## hexagonal ScLuO3 (space group P-6m2)
r2SCAN+D3(BJ) results
electron effective mass m*: 0.47 m₀

## rhombohedral Sc3Al2AgSe8 (space group R3m)
DFT (PBEsol) results
remark: doubtful: the gap is so narrow that the bands may be inverted
electron effective mass m*: 0.18 m₀

## cubic AlVO4 (space group F-43m)
TASK results
electron effective mass m*: 4.09 m₀

## trigonal KNaAsH (space group P3m1)
DFT-LDA results
electron effective mass m*: 0.18 m₀

## orthorhombic B5As2Sb3 (space group Imm2)
DFT (PBEsol) results
electron effective mass m*: 0.30 m₀

## orthorhombic SrSc2O4 (space group Ama2)
MS1 results
electron effective mass m*: 0.55 m₀

## Cs2ThPbSeS3 (space group Pm)
r2SCAN+SOC results
electron effective mass m*: 0.67 m₀

## orthorhombic CsRbLi2Br4 (space group Amm2)
MS1 results
electron effective mass m*: 0.42 m₀

## monoclinic Ag2PbTiS2Se2 (space group C2)
MGGAC results
remark: doubtful
electron effective mass m*: 0.94 m₀

## trigonal Rb2YScS4 (space group P-3m1)
r2SCAN meta-GGA results
electron effective mass m*: 0.80 m₀

## monoclinic Na2Li2Cd2Se3S (space group C2)
DFT (PBEsol) results
electron effective mass m*: 0.14 m₀

## Mg3AlGaSe6 (space group R3m)
DFT (PBEsol) results
remark: doubtful: the gap is so narrow that the bands may be inverted
electron effective mass m*: 0.15 m₀

## tetragonal BeCdSi2As4 (space group I-4)
r2SCAN meta-GGA results
electron effective mass m*: 0.26 m₀

## rhombohedral CdHg4Zn3Te8 (space group R3m)
r2SCAN meta-GGA results
remark: doubtful: the gap is so narrow that the bands may be inverted
electron effective mass m*: 0.03 m₀

## monoclinic Sr2MgI6 (space group C2/m)
HSE06 hybrid DFT results
electron effective mass m*: 0.38 m₀

## trigonal ZrSn2O6 (space group P-31m)
OFR2 results
electron effective mass m*: 0.37 m₀